Simulation summary

crystal & symmetry & functional & result \\
\hline
RuPd$_{2}$NiGe$_{2}$ & P$\bar{4}$m2, #115 & r²SCAN+rVV10 & volume 14.2 Å³/atom \\
Hg$_{4}$STe$_{2}$Se & Cm, #8 & r2SCAN & formation energy -0.19 eV/atom \\
Ge$_{5}$C$_{3}$ & R3m, #160 & GFN1-xTB (tight binding) & elastic constant C33 64.51 GPa; elastic constant C44 2.64 GPa; Poisson's ratio (Hill average) 0.350 \\
La$_{2}$Lu$_{2}$S$_{4}$TeSe & C2, #5 & rev-vdW-DF2 & electron effective mass 0.47 m_e \\